Simulation summary

## zinc-blende InP, Ni interstitial (Niᵢ), charge +1, 1 unpaired electron
HSE06 results
remark: its small supercell probably lowers the symmetry; from a small supercell, whose images affect the defect strongly
distance from Ni to In (the 2 nearest In): 2.71 Å
stretching force constant between Ni and In (the 2 nearest In): 2.5 eV/Å²
distance from Ni to In (the 3rd nearest In): 2.84 Å
stretching force constant between Ni and In (the 3rd nearest In): 1.5 eV/Å²
distance from Ni to P (the 4th nearest P): 3.32 Å
stretching force constant between Ni and P (the 4th nearest P): -0.2 eV/Å²

## Si–N bond cleavage in the silicon nitride cluster model Si(NHSiH₃)(NH₂)₂-NHSiH₃ by two HF molecules in aqueous solution, 3 further explicit waters, etchant at 1 mol/L, its parts already together, associative path
PBE0-D3(BJ)/SMD//B3LYP-D4 results
remark: this method missed its lab check
Gibbs energy of the third intermediate relative to the separated reactants (adduct, 25 °C): -86.1 kJ/mol
Gibbs energy of the fourth transition state relative to the separated reactants (H transfer, 25 °C): -55.5 kJ/mol
Gibbs energy of the fourth intermediate relative to the separated reactants (adduct, 25 °C): -52.9 kJ/mol
Gibbs energy of the fifth transition state relative to the separated reactants (H transfer, 25 °C): -53.6 kJ/mol
Gibbs energy of the fifth intermediate relative to the separated reactants (adduct, 25 °C): -55.1 kJ/mol
Gibbs energy of the sixth transition state relative to the separated reactants (Si-N breaks, 25 °C): -39.5 kJ/mol